Calculated properties

We ran r2SCAN on phosphorus diffusing interstitially in NbSi<sub>2</sub> (P6<sub>2</sub>22) (P replacing Si by kick-out, maximum-energy transition state for long-range migration in all three dimensions, coordination of P: 4 Si + 4 Nb, host Si shifted off lattice sites) and found that its lower vibrational energy ħω of P perpendicular to the migration path (host atoms fixed) is 42 meV and its energy ħω of the higher of the two P modes transverse to the diffusion path (frozen lattice) is 48 meV.
When phosphorus diffusing interstitially in O<sub>2</sub>Ru (P4<sub>2</sub>/mnm) (at the top of the highest barrier on the 3D diffusion pathway, 5 O neighboring P) is calculated with r2SCAN (remark: run without spin, though r2SCAN would give the crystal moments), the P vibrational energy ħω (lowest of three modes, frozen host lattice) is 48 meV, the P vibrational energy ħω (middle of three modes, frozen host lattice) is 62 meV and the ħω_max of the three P modes (fixed host) is 76 meV.